Computed values

When PtNiGeSi (010) (Pmc2<sub>1</sub>) (11.9 Å thick) is calculated with r2SCAN, the specific surface energy is 1.94 J m-2.